Computed values

formula & space group & method & result \\
\hline
RhVO4 & Pnc2 & HSE06 & calculated electronic band gap 1.30 eV \\
CsNH2SO3 & P2_1/c & r2SCAN & C46 -1.0 GPa \\